LDA run on hexagonal TiMoMgC (P6₃mc) finished: electronic density of states near the Fermi level (within about 0.2 eV) = 0.669 states/eV per atom
LDA run on orthorhombic TaNb₂ (Cmmm) finished: electronic density of states near the Fermi level (within about 0.2 eV) = 1.488 states/eV per atom
HSE06 run on rhombohedral Zr₅Al₂Si₃ (R3̄m) finished: electronic density of states near the Fermi level (within about 0.2 eV) = 0.372 states/eV per atom
HSE06 run on trigonal TiVCSi (P3̄m1) finished: electronic density of states near the Fermi level (within about 0.2 eV) = 0.294 states/eV per atom, Hill shear modulus = 140.5 GPa, polycrystalline Young's modulus (Hill) = 343.8 GPa, stiffness matrix element C11 = 346.0 GPa, stiffness matrix element C12 = 118.2 GPa, stiffness matrix element C13 = 138.0 GPa
r2SCAN+rVV10 run on GeSbTe3 (R3m), +1.5% biaxial strain in the (0001) plane finished: electronic density of states near the Fermi level (within about 0.2 eV) = 0.547 states/eV per atom, average in-plane stress (tensile positive) = 1.145 GPa
r2SCAN+rVV10 run on hexagonal ScNi₅ (P6/mmm), [11̄00], [112̄0] shear strain component = +6.75% finished: electronic density of states near the Fermi level (within about 0.2 eV) = 0.731 states/eV per atom, spin polarization near the Fermi level = -50.71 %, highest spin moment of any atom = 0.476 μ_B
PBEsol run on tetragonal Au₂AgSb (P4/mmm) finished: electronic density of states near the Fermi level (within about 0.2 eV) = 0.311 states/eV per atom, average v_F = 10.25 10⁵ m/s
HSE06 run on hexagonal Pd₂BiTe (P6̄m2), uniaxially strained by -1.2% along [11̄00] finished: electronic density of states near the Fermi level (within about 0.2 eV) = 0.383 states/eV per atom, average v_F = 6.618 10⁵ m/s, strain energy per atom = 0.413 meV/atom, longitudinal stress in uniaxial tension (+) or compression (−) = -0.597 GPa